{"formula": "trigonal lithium calcium orthophosphate", "sg": "#159", "xc": "r²SCAN", "ΔEf [eV per atom]": -2.9}
{"formula": "cubic Mn2RuPt", "sg": "#225", "xc": "GGA-PBE", "ΔEf [eV per atom]": -0.1}
{"formula": "Tl2Cd2Te3", "sg": "Imm2", "xc": "r²SCAN", "ΔEf [eV per atom]": -0.5}
{"formula": "hexagonal Be5NiN3", "sg": "#187", "xc": "r²SCAN", "ΔEf [eV per atom]": -0.8}
{"formula": "tetragonal NbV4C4", "sg": "#87", "xc": "GGA-PBEsol", "ΔEf [eV per atom]": -0.6}
{"formula": "BaCuFeF7", "sg": "Cc", "xc": "r²SCAN", "ΔEf [eV per atom]": -2.9}
{"formula": "Ag2MnI4", "sg": "I-42m", "xc": "r²SCAN+U", "ΔEf [eV per atom]": -0.5}
{"formula": "Li2ReI6", "sg": "P-62m", "xc": "r²SCAN+rVV10", "ΔEf [eV per atom]": -0.6}
{"formula": "tetragonal Cr2PdPt", "sg": "#123", "xc": "GGA-PBE", "ΔEf [eV per atom]": -0.2}
{"formula": "hexagonal ZrRhSn", "sg": "#189", "xc": "r²SCAN", "ΔEf [eV per atom]": -0.8}
{"formula": "trigonal La3Sb2As", "sg": "#164", "xc": "r²SCAN", "ΔEf [eV per atom]": -1.6}
{"formula": "trigonal NaLiBe2As2", "sg": "#164", "xc": "r²SCAN", "ΔEf [eV per atom]": -0.5}
{"formula": "orthorhombic Na3CuFeO4", "sg": "#20", "xc": "r²SCAN", "ΔEf [eV per atom]": -1.4}
{"formula": "tetragonal Rb2CuInCl6", "sg": "#139", "xc": "r²SCAN+rVV10", "ΔEf [eV per atom]": -1.7}
{"formula": "tetragonal NpP2", "sg": "#107", "xc": "r²SCAN", "ΔEf [eV per atom]": -1.0}
{"formula": "trigonal Lu2O2(CN2)", "sg": "#164", "xc": "r²SCAN", "ΔEf [eV per atom]": -2.3}
{"formula": "triclinic In3VF6", "sg": "#1", "xc": "r²SCAN+U", "ΔEf [eV per atom]": -2.4}
{"formula": "Ni2TlP2", "sg": "I4/mmm", "xc": "r²SCAN+rVV10", "ΔEf [eV per atom]": -0.3}
{"formula": "CsCoFeO4", "sg": "P2221", "xc": "r²SCAN+U", "ΔEf [eV per atom]": -1.4}
{"formula": "rhombohedral gallium monosulfide", "sg": "#160", "xc": "r²SCAN", "ΔEf [eV per atom]": -0.8, "measured": "GaS (P63/mmc): formation enthalpy -194.1 kJ/mol (298 K)"}
{"formula": "monoclinic Cd5Mn3I16", "sg": "#5", "xc": "r²SCAN+rVV10", "ΔEf [eV per atom]": -0.7}
{"formula": "β-NaFeO2-type lithium selenoindate", "xc": "HSE06", "ΔEf [eV per atom]": -1.0}
{"formula": "monoclinic K2Nb3Cl9", "sg": "#12", "xc": "r²SCAN+rVV10", "ΔEf [eV per atom]": -1.8}
{"formula": "cubic MgRh2Zn", "sg": "#225", "xc": "r²SCAN", "ΔEf [eV per atom]": -0.5}
{"formula": "orthorhombic vanadium(II) oxide", "sg": "#59", "xc": "GGA-PBE", "ΔEf [eV per atom]": -1.7, "measured": "VO (Fm-3m): formation enthalpy -418.4 kJ/mol (298 K)"}
{"formula": "orthorhombic V3NiB3", "sg": "#63", "xc": "r²SCAN", "ΔEf [eV per atom]": -0.8}
{"formula": "rhombohedral Cs3Au3SbAs", "sg": "#160", "xc": "r²SCAN", "ΔEf [eV per atom]": -0.6}
{"formula": "CsK2CdI5", "sg": "I4/mcm", "xc": "r²SCAN+rVV10", "ΔEf [eV per atom]": -1.4}
{"formula": "tetragonal Ag2Ba2CoO2Se2", "sg": "#139", "xc": "r²SCAN", "ΔEf [eV per atom]": -1.5}
{"formula": "hexagonal BaPtAs", "sg": "#187", "case": "no spin", "xc": "r²SCAN+rVV10", "ΔEf [eV per atom]": -1.1}
{"formula": "LaAuGe", "sg": "P63mc", "xc": "GGA-PBE", "ΔEf [eV per atom]": -0.9}
{"formula": "triclinic Pb3(PF6)F5", "sg": "#1", "xc": "r²SCAN+rVV10", "ΔEf [eV per atom]": -2.7}